First-principles data

Task: estimate the r2SCAN result for Sr3Ni2Ir7 [R-3m].
Answer: ρλ product along the least favorable axis 19.9 ×10⁻¹⁶ Ω m²

Task: estimate the r2SCAN result for Ag6F5 [C2/m].
Answer: ρλ product along the least favorable axis 76.2 ×10⁻¹⁶ Ω m²

Q: What does r2SCAN give for CaCuSi2 [Cmcm]?
A: The ρλ product along the least favorable axis is 87.4 ×10⁻¹⁶ Ω m².

Q: What does r2SCAN+rVV10 give for BaIrAuBi2 [P21/m]?
A: The ρλ product along the least favorable axis is 33.8 ×10⁻¹⁶ Ω m².